First-principles data

HSE06 run on β-N4Si3, As_{Si}, net spin 0 μB at charge -1 and 1 μB at charge -2 (remark: it has rearranged away from the named sites; one charge is never the lowest (negative U); such energies were too low in their lab check) finished: vertical electron photoionization energy of the defect in charge state -2 = 2.50 eV, Eem for hole capture at q = -2 (vertical, if radiative) = 3.27 eV
r2SCAN-D4//ωB97X-D3(BJ) run on gas-phase addition MoO2(acac)2 + H2O → MoO(acac)2(OH)2, acac: acetylacetonate (remark: not checked against measurements) finished: activation enthalpy at 298 K relative to the separated reactants on the singlet surface = 85.1 kJ mol⁻¹
LDA run on HfSe2 (top)/GaSe (bottom) bilayer with antiparallel orientation and AbbA BaC stacking, sites lettered from the bottom, anions in capitals, strained to a common lattice (remark: not checked against measurements) finished: vertical separation between the closest atomic planes of neighboring layers = 3.099 angstrom, ΔV (top vacuum − bottom vacuum) = -22.0 mV, interlayer shear phonon frequency with the layers treated as rigid = 10.3 cm^-1, ω_LBM (rigid layers) = 26.7 cm^-1
r2SCAN+rVV10 run on a single Co adatom on Ti(0001), unreacted with the surface (remark: this method missed its lab check; the slab's magnetism may be an artefact) finished: atomic binding energy to the surface, referenced to the atom in vacuum (positive if bound) = 4.15 eV
LAK on r2SCAN geometries run on a-InGaZnO4 (cooling rate 270 K/ps), O atom (bonded to 1 In, 1 Ga and 2 Zn; 3.10 Å from the defect) at interstitial H (charge +1; as a hydroxyl; nearest metals Ga at 2.3 Å, Ga at 2.5 Å, In at 3.2 Å, Ga at 3.4 Å and In at 3.5 Å) (remark: such values missed their lab check; a learned potential made the glass; includes a lasting rearrangement of the glass; the sign means little, as η is near 1) finished: nuclear quadrupole coupling constant C_Q of ¹⁷O = -2.51 MHz
transition-state theory on r2SCAN+rVV10 run on amorphous Ta2O5 with 4.7 OH per nm², MoO2Cl2 adsorbed on a full inhibitor layer of acetic acid (bound by AcOH + OH* → C2H3O2* + H2O; 3.9 per nm²), 1.27 nm² cell (remark: not checked against measurements; one patch of a glass that a learned potential made; the slab has a lower form; with estimated vibrations) finished: Arrhenius desorption activation energy of the intact molecule at 400 °C = 1.35 eV, log10 of the attempt frequency for molecular desorption in s⁻¹ at 400 °C = 18.8, log10 k_des (k_des in s⁻¹) for desorption of the intact molecule at 250 °C = 5.8, log10 k_des (k_des in s⁻¹) for desorption of the intact molecule at 400 °C = 8.7, log10 k_des (k_des in s⁻¹) for desorption of the intact molecule at 550 °C = 10.6
ωB97M-V/SMD//B3LYP-D4 run on Si-O bond breaking by acid hydrolysis (H3O⁺, aqueous) in the Si(OSiH3)(CH3)2-OSiH3 cluster model of a low-dielectric-constant organosilicate, 3 further explicit waters, etchant at 1 mol/L, associative path (remark: this method missed its lab check; probably too high, as the hydronium must stay beside the bond) finished: ΔG of the reactant complex vs. separated reactants (25 °C) = 33.5 kJ mol⁻¹, Gibbs free energy difference ΔG at 25 °C of transition state 1 (Si-O formation accompanied by H transfer) with respect to the sum of the isolated reactants = 87.3 kJ mol⁻¹, ΔGIM relative to the sum of the isolated reactants (adduct intermediate, T = 25 °C) = 79.7 kJ mol⁻¹, ΔGPC relative to isolated reactants (T = 25 °C) = 55.3 kJ mol⁻¹
transition-state theory on r2SCAN+rVV10 run on borophosphosilicate glass with three B and two P to 14 Si (modelled as Si28B6P4O75), reaction P-O + H2 → P-H + H-O of one molecule with one P-O bond, at one 1.56 Å bond picked for a low transition state, with the attacked P bonded to 4 O, and the leaving O to 1 P and 1 Si at an angle of 152° to the bond (remark: not checked against measurements; the glass is a bond-switching model; other bonds change too; may be several orders of magnitude too high; the highest of 3 saddles; the H passes by way of another atom; rough, as the saddle's unstable mode wasn't resolved; a higher saddle may lie on the way; no tunnelling or back reaction) finished: log₁₀ k (k in s⁻¹, from the reactant complex, 25 °C) = -10.6, log₁₀ k_eff (effective rate per bond in s⁻¹, equilibrium with 1 bar gas, 25 °C) = -23.4